First-principles data

clean monoclinic ZrO2(-111) slab, Cl atom (bonded to Si; 3.8 Å above the adsorbate-free surface's top heavy atom) of intact adsorbed SiCl4, coverage 0.75 × 10¹⁴ cm⁻² / r²SCAN on r²SCAN+rVV10 geometries (remark: at best metastable, as a reacted form is lower) / initial-state Bader charge of Cl (no core hole) -0.72 e / Cl Bader charge (core-hole state, incl. hole charge) 0.03 e / change in adsorbate Bader electron population from the ground state to the core-hole state (overestimates electron transfer) 0.15
atomic Ir adsorbed on Al/Ir-terminated IrAl(110) precovered with 5.9 AlCl per nm², 1.02 nm² cell / RPBE//rev-vdW-DF2 (remark: the same calculation in rev-vdW-DF2 missed its lab check on clean surfaces; an adsorbed state may be short-lived) / formation energy relative to Ir(s) -0.50 eV / ΔE_ads relative to the clean surface (positive = weaker adsorption) -2.03 eV
dried amorphous SiO2, with strained, exposed Si and 1.4 free OH per nm², reaction O-H* + WF6 → O-WF5* + HF (first ligand exchange), in-plane supercell area of 1.45 nm² / HSE06-D3(BJ)//r²SCAN+rVV10 (remark: one patch of a glass that a learned potential made) / energy of the slab's lowest unoccupied state relative to the vacuum level after reaction and removal of any gas-phase product -4.66 eV
the reaction Hf(N(CH3)2)3(NH)* → Hf(N(CH3)2)2(NH)* + N(CH3)2* on Hf/N-terminated HfN(100) / harmonic transition-state theory on optB88-vdW//rev-vdW-DF2 (remark: the same calculation in rev-vdW-DF2 missed its lab check on barriers) / log10 k_fwd (s⁻¹) at 200 °C 2.3 / log10 k_fwd (s⁻¹) at 300 °C 4.2 / log10 k_fwd (s⁻¹) at 400 °C 5.5 / log10 kb (s⁻¹ per site, unit coverages) at 300 °C 7.4
amorphous 2:1:3 indium-gallium-zinc oxide, O atom (bonded to 2 In and 2 Zn; 3.80 Å from the defect) at an O vacancy holding one H (charge -1; as H on metal; the missing O was bonded to 3 In and 1 Zn; nearest metals In at 2.0 Å, Zn at 2.4 Å, In at 2.4 Å, In at 2.5 Å and Zn at 2.9 Å) / HSE06 on r²SCAN geometries (remark: such values missed their lab check; a learned potential made the glass; metals trap two of the electrons, and in HSE06 such forms are almost never as stable as charge +1; includes a lasting rearrangement of the glass) / ¹⁷O quadrupolar coupling constant C_Q 3.98 MHz
gaseous BH3(CO), name: carbonyltrihydridoboron / binary-encounter-Bethe (BEB) theory on G0W0 levels//ωB97X-D3(BJ) (remark: not checked against measurements) / kiz (Maxwellian, Te = 2 eV) 6.8e-17 m³/s / kiz (Maxwellian, Te = 3 eV) 7.6e-16 m³/s / kiz (Maxwellian, Te = 5 eV) 6.2e-15 m³/s / kiz (Maxwellian, Te = 10 eV) 3.7e-14 m³/s
bare Si0.5Ge0.5(100), with buckled dimers (p(2×2)), one impact of a neutral 50 eV Ar atom, incident along the normal, aimed at a point 0.1 Å from the highest Si atom, on a line that passes 0.10 Å from Si 0.9 Å below the top and 1.97 Å from Ge 3.1 Å below the top, slab at 0 K / r²SCAN molecular dynamics (remark: one trajectory, not a mean) / projectile–Ge distance of closest approach 2.24 Å / projectile–Si distance of closest approach 1.33 Å / maximum Si recoil energy in the slab 40.64 eV / maximum Ge recoil energy in the slab 19.54 eV
hydroxylated monoclinic HfO2(001), with 7.6 bridging OH per nm², reaction O-H* + O-SiH(NMe2)2* → (O)2SiH(NMe2)* + HNMe2 (later ligand exchange; following O-H* + SiH(NMe2)3 → O-SiH(NMe2)2* + HNMe2; the grafted Si is bonded to one O of the surface), in-plane supercell area of 1.06 nm² / r²SCAN+rVV10 (remark: not checked against measurements; the by-product is still bonded) / surface reaction energy before desorption of the gaseous product 0.24 eV / energy of desorption of the volatile reaction product 0.80 eV
uncoated NiAl(110) substrate, ordered monolayer of the thiol C11H25NS (R-SH → RS* + ½ H2, R = 11-aminoundecyl), 3.46 × 10¹⁴ molecules/cm², 2 per cell / rev-vdW-DF2 (remark: not checked against measurements) / grafting energy per molecule from the vapour onto the ungrafted surface (favourable when negative) -2.12 eV / energy change per unit area on reaction of the gas with the uncoated surface (negative if energy is released) -7.3 eV/nm² / bare-surface work function Φ0 4.92 eV
nitrogen substituting for oxygen near the interface of amorphous Al2O3 on amorphous InGaZn4O7, depth in a-Al2O3 = 0.3 Å, relative to interface 1 / HISS (remark: one site in one model; shallow levels aren't counted; includes a wider rearrangement of the stack; a more oxidized form may be more stable; a charge that is stable in HSE06 wasn't tried in r2SCAN) / stable charge state q at EF = EV (amorphous InGaZn4O7) 5 e / most stable charge state when EF lies at the CBM of a-InGaZn4O7 -1 e
cubic boron arsenide (F-43m, cubic), point defect Ge_{B}, spin-polarized, total moment 0 μB at charge state +1 and 1 μB at charge state 0 / HISS (remark: such values missed their lab check) / vertical emission energy for recombination of a valence band hole with the defect in charge state 0 2.13 eV
TiO2(110) (rutile, clean surface), F atom (bonded to 2 Ti of the surface) of reacted MoF6 (split into F4MoO (with O from the slab, on O and Ti) and 2 × F (on Ti)), coverage 0.87 × 10¹⁴ cm⁻² / HSE06 ΔSCF on r²SCAN+rVV10 geometries (remark: its lab check passed, but had no case like this; other products may be lower) / F 1s core ionization energy (relative to the vacuum level of the surface with no adsorbate, calibrated using one experimental peak) 690.58 eV
Ir(111)-(2×2) with 0.25 ML of O in fcc sites, Cl atom (bonded to Si, and to Ir of the surface) of intact adsorbed SiCl2, coverage 0.98 × 10¹⁴ cm⁻² / r²SCAN+rVV10 (remark: a bond of the surface opens) / d_Cl-Si 2.19 Å / adsorbate–surface Cl–Ir bond length 2.46 Å / vertical distance above the highest heavy atom of the adsorbate-free surface 1.3 Å
the reaction CH3OH* → CH3O* + H* on Ru(0001) precovered with 2.9 PF3 per nm², 1.02 nm² cell / harmonic transition-state theory on optB88-vdW//rev-vdW-DF2 (remark: the same calculation in rev-vdW-DF2 missed its lab check on clean surfaces' barriers) / log10 k_fwd (s⁻¹) at 200 °C 4.9 / log10 k_fwd (s⁻¹) at 300 °C 6.3 / log10 k_fwd (s⁻¹) at 400 °C 7.3 / log10 kb (s⁻¹ per site, unit coverages) at 300 °C 1.8
amorphous In-Ga-Zn oxide (In:Ga:Zn = 5:1:6), Zn atom (bonded to 4 O; 2.75 Å from the defect) at an O vacancy holding two H (charge +2; as one H on metal and a hydroxyl; the missing O was bonded to 2 In and 1 Ga; nearest metals Ga at 1.8 Å, In at 2.3 Å, In at 2.4 Å, Zn at 3.4 Å and Zn at 3.7 Å) / r2SCAN (remark: not checked against measurements; a learned potential made the glass; without the cell's charged background, about 0.2 eV higher per unit of positive charge; with the core hole its sign may differ) / Zn 1s BE shift (initial state only) vs. mean Zn BE of the defect-free film -0.14 eV / initial-state Zn 1s core-level binding energy shift relative to the same atom in the defect-free structure -0.23 eV
V_Si plus added H close to the interface between Si3N4 and Si(001), in the silicon, 3.8 Å away from interface 1 / r2SCAN (remark: one site in one model; the defect moves or rebonds away from this site; includes a wider rearrangement of the stack; the carrier is trapped on other atoms nearby; the passivant doesn't stay bonded at the defect; not checked against measurements) / energy required to remove H as a free atom with EF at the top of the Si valence band 2.99 eV